crystal & space group & case & method & result \\
\hline
cubic Laves phase NbCr2 & - & Sn replacing Cr, 1 of 16 replaced & LAK & density of states within about 0.4 eV of the Fermi energy 0.840 states/eV per atom \\
Au5SnAs2 & Immm, orthorhombic & - & r2SCAN meta-GGA & average volume per atom 20.0 Å³ per atom \\
LiSrP & P-6m2 & (11-20) surface, 10.6 Å film & DFT (PBEsol) & ionization energy 3.09 eV \\
CuAl2-type Ta2Ni (100) & - & slab thickness = 9.2 Å & HSE06 hybrid DFT & E_vac − EF 3.63 eV \\